Calculated properties

* Hf4Ta2ReC3N2 (P63/mmc): r2SCAN meta-GGA volumetric mass density 14.43 g cm⁻³, energy above the lowest-energy combination of other phases 120 meV atom⁻¹, cohesive energy 7.91 eV per atom, N(EF) 0.32 per eV per atom